Computed values

DFT (PBE) gives Li2ReMoO6 (R-3) a volume per atom of 10.5 Å³/atom.